First-principles data

wurtzite ZnO with Ca on 25% of the cation sites, (0001) film at +3% biaxial strain, one quasi-random Zn36Ca12O48 cell by r2SCAN meta-GGA (remark: the same calculation in r2SCAN+rVV10 missed its lab check) -> in-plane optical dielectric constant (perpendicular to c) 3.96, high-frequency relative permittivity ε$_∞$ along c 3.93